Calculated properties

Task: estimate the PBE result for PbSi2C2Sn (Cm) (remark: doubtful: it includes the strain energy of another functional's geometry).
Answer: formation energy per atom 0.4 eV per atom

Task: estimate the PBEsol result for cubic Mo4GaSe8.
Answer: magnetic moment per atom 0.1 μB/atom

Task: estimate the HSE06@PBE result for a (110) slab of Y2Si2O7 (with a thickness of about 11 Å).
Answer: electron affinity (EA) 1.8 eV

Task: estimate the PBE result for Al4N3F3 (C2).
Answer: unit-cell parameter a 9.500 Å, lattice constant b 4.640 Å, c lattice constant 5.273 Å, volumetric mass density 3.427 g/cm^3, average nearest-neighbour interatomic distance 1.883 Å and conventional unit cell angle β 120.4 degrees

Task: estimate the HSE06@PBE result for Al4P2AsSb(010) (Cm) (10.1 Å thick).
Answer: VBM depth below vacuum 5.6 eV

Task: estimate the PBE result for Ni substituting for Co in Mg2CoO4 (Fd-3m) (sublattice concentration 1/4).
Answer: net spin magnetic moment per cell 1.011 μ_B and max. atomic spin moment ms 3.031 μ_B

Task: estimate the HSE06 result for InGa2As3 (I-4m2).
Answer: calculated band gap Eg 0.6 eV

Q: What does PBEsol give for Sn substituting for Sb in MgZrSb2 (R-3m) (sublattice concentration 1/14)?
A: The ΔE_sub is 0.9 eV.

Q: What does HSE06@PBE give for SnSiO4(100) (Pmn2_1) (8.9 Å thick)?
A: The calculated band gap Eg is 2.2 eV.

Task: estimate the PBEsol result for Si substituting for B (site 2 of 8) in B12GeC2 (Cm) (1 in 24).
Answer: unit-cell parameter a 9.096 Å, lattice constant b 5.747 Å, c lattice constant 5.656 Å, avg. dopant–NN distance (6 neighbors) 2.119 Å and change in average atomic volume 3.004 %

Q: What does PBE give for the (010) surface of monoclinic HfO2 (P21/c) (10.4 Å film)?
A: The VBM depth below vacuum is 3.7 eV.

Task: estimate the r2SCAN+rVV10 result for Zn substituting for Al in ThAl2 (Fd-3m) (1 in 16).
Answer: D(E) averaged from about 0.4 eV below to about 0.4 eV above EF 0.756 states/eV per atom

Q: What does revTPSS give for Si5Ge3 (P1)?
A: The D(E) averaged from about 0.4 eV below to about 0.4 eV above EF is 0.136 states/eV per atom.

Task: estimate the LDA result for a neutral Zn vacancy (site 2 of 2) in MgZn2S3 (P3m1) (24 atoms per supercell, pure elements as reference).
Answer: E_form 4.4 eV

Task: estimate the PBE result for CuO(101) (P4_2/mmc) (5.1 Å thick).
Answer: average nearest-neighbour interatomic distance 1.862 Å, slab thickness d between the centres of the outermost atoms 3.575 Å and shortest interatomic distance d_min 1.835 Å

Q: What does PBEsol give for silver subfluoride (Ag2F)?
A: The D(E) averaged from about 0.2 eV below to about 0.2 eV above EF is 0.124 states/eV per atom.